Mn$_{4}$Co$_{4}$GeSi$_{3}$ (Pm)
functional: r2SCAN, with independent particles
film's extinction coefficient k at 365 nm: 2.39
film's refractive index n at 365 nm: 2.34

Ge$_{5}$S$_{6}$ (F$\bar{4}$3m), carriers: both
functional: a thermal average over PBEsol's bands (fitted to HSE06's)
electrons' conductivity mass on HSE06's bands: 0.184 mₑ